Computed values

Calculations on tin on the gallium site (Sn_Ga) in GaIn₂Sb₃ (C2/m) (1 in 4) with r²SCAN yield an electronic density of states near the Fermi level (within about 0.4 eV) of 0.355 states/eV per atom.

Calculations on a neutral vacancy on the tantalum sublattice (V_Ta) in Ir₂MgTa (P4/mmm) (32-atom cell) with r²SCAN yield an electronic density of states near the Fermi level (within about 0.4 eV) of 0.392 states/eV per atom.

With r²SCAN, we obtain for a neutral gallium antisite on the selenium site (Ga_Se) (next to 2 Ga and 2 In) in ordered In₁.₅Ga₁.₅Se₄ (R3̄m) (28-atom cell) an electronic density of states near the Fermi level (within about 0.4 eV) of 0.180 states/eV per atom.

Calculations on a neutral tin self-interstitial (Snᵢ) in Ca₃Sn (P6₃/mmc) (24-atom cell) with SG4 yield an electronic density of states near the Fermi level (within about 0.4 eV) of 0.443 states/eV per atom.